Computed values

At the r2SCAN+rVV10 level, the reaction O-H* + O-Zr(NMe2)3* → (O)2Zr(NMe2)2* + HNMe2 (later ligand exchange; following O-H* + Zr(NMe2)4 → O-Zr(NMe2)3* + HNMe2; the grafted Zr is bonded to one O of the surface) on amorphous SiO2 with 4.1 OH per nm² (1.45 nm² cell) (remark: not checked against measurements; may be largely strain; one patch of a glass that a learned potential made; other bonds change too) shows a ΔE_rxn (separated products) of -1.07 eV, an E_rxn, adsorbed final state, no desorption of -1.77 eV and a ΔE_des of the gaseous product of 0.70 eV.
At the HSE06 ΔSCF on r2SCAN geometries level, a Ga atom (neighbours O at 1.84, 1.93, 2.10, 2.15 and 2.26 Å; H at 1.68 Å; nearest metal Ga at 2.93 Å; 1.68 Å from the defect) at interstitial H (charge -1; as H on metal; nearest metals Ga at 1.7 Å, Ga at 2.0 Å, Ga at 2.2 Å, Ga at 2.7 Å and Ga at 2.9 Å) in non-crystalline Ga-Zn oxide of metal composition Ga:Zn = 5:1 (remark: not checked against measurements; a learned potential made the glass; usually not the lowest form at this charge; without the cell's charged background, about 0.2 eV higher per unit of positive charge) shows a gallium 2p core-level binding energy minus its mean value in the film without defects of -0.40 eV.
According to ωB97M-V//r2SCAN+rVV10, (3-aminopropyl)triethoxysilane adsorbed on amorphous Si3N4 with surface densities of 4.3 NH2 and 4.3 NH per nm² (A = 1.16 nm² per cell) (remark: not checked against measurements; crowded by its periodic images; one patch of a glass that a learned potential made; the slab has a lower form) has an adsorption energy of the intact molecule, negative when bound of -1.42 eV.
According to ωB97M-V/SMD//B3LYP-D4 with no outer waters, the aqueous conversion of [Fe(NH3)3(OH)(H2O)2]²⁺ (octahedral, sextet) to [Fe(NH3)3(OH)(H2O)2]²⁺ (octahedral, doublet) (remark: not checked against measurements) has a ΔG° at 25 °C of 40.1 kJ/mol.